Computed values

When the (110) surface of FeRhPd in P4/nmm (3.8 Å film) is calculated with MACE-MPA-0 (machine-learned potential), the γ_surf is 1.79 J/m^2.

We ran HSE06 on a (110)-oriented KTlCl₂ surface in Fm-3m (10.6 Å film) and found that its γ_surf is 0.15 J/m^2.

When a (11-20)-oriented ordered Cd₀.₇₅Zn₀.₂₅S₀.₇₅Te₀.₂₅ surface in P3m1 (10.3 Å film) is calculated with r2SCAN+SOC (remark: doubtful: it includes the strain energy of another functional's geometry), the γ_surf is 0.21 J/m^2.

When a (001)-oriented Fe₂Pd₆Ag surface in C2/m (7.6 Å film) is calculated with HSE06 (remark: doubtful: it includes the strain energy of another functional's geometry), the γ_surf is 1.66 J/m^2.

When a (001)-oriented ScGaO₃ surface in C2/c (10.6 Å film) is calculated with HSE06, the γ_surf is 1.36 J/m^2.

When the (110) surface of VW2GeSi5 in I4mm (9.0 Å film) is calculated with r²SCAN, the γ_surf is 2.25 J/m^2.

When a (100)-oriented ThCo₂P₂ surface in P4/nmm (8.0 Å film) is calculated with r²SCAN (remark: doubtful: it includes the strain energy of another functional's geometry), the γ_surf is 1.61 J/m^2.

We ran r²SCAN on a (10-10)-oriented Ti₂InN MAX phase surface (7.9 Å film) and found that its γ_surf is 2.30 J/m^2.

We ran HSE06 on a (110)-oriented Pt₂Ni₅Ga₂ surface in C2/m (13.5 Å film) (remark: doubtful: it includes the strain energy of another functional's geometry) and found that its γ_surf is 2.07 J/m^2.

We ran MS-B86bl on a (10-10)-oriented Mg₃La₃Au₂In surface in P-62m (6.5 Å film) (remark: doubtful: it includes the strain energy of another functional's geometry) and found that its γ_surf is 0.98 J/m^2.

We ran rev-vdW-DF2 on a (100)-oriented W₂NiP₃ surface in C2/m (6.1 Å film) (remark: doubtful: it includes the strain energy of another functional's geometry) and found that its γ_surf is 2.57 J/m^2.

When a (010)-oriented PdAuAg₄ surface in C2/m (8.1 Å film) is calculated with HSE06 (remark: doubtful: it includes the strain energy of another functional's geometry), the γ_surf is 0.96 J/m^2.